compound  symmetry  system  theory  result
Ga3P2As  I-4m2  -  DFT (PBEsol)  Debye temperature from elastic constants 394.6 K
Hf3GeSi2N8  Pm  -  DFT (PBEsol)  atomic volume 14 Å3/atom
BAs (boron arsenide)  P6_3mc  on the lattice of BP  GFN1-xTB (tight binding)  elastic tensor component C33 545.8 GPa; elastic tensor component C44 118.4 GPa
BaCaNb2O6  P4/mmm  +3.6% shear strain between [001] and [110]  DFT (PBE)  average DOS within approximately ±0.2 eV of the Fermi level 0.242 states/eV per atom
W-Mo compound WMo  Amm2  -0.75% uniaxial strain along [010]  DFT (PBEsol)  lattice parameter a 4.454 angstrom; b lattice parameter 3.118 angstrom; c lattice constant 13.35 angstrom; mass density 15.03 g/cm^3; mean distance to the closest neighbouring atom 2.714 angstrom; minimum first-shell distance around W 2.711 angstrom
tin magnesium oxide Sn5MgO6  P4mm  -  r2SCAN+rVV10  atomic volume 17 Å3/atom
Cr5P4I4  P3m1  +3% biaxial strain in the (0001) plane  r2SCAN meta-GGA  calculated E_gap 0.0 eV
InGa3As2Sb2  P3m1  +1.6% biaxial strain in the (0001) plane  DFT (PBE)  ε⊥ (normal to the (0001) plane) -0.610 %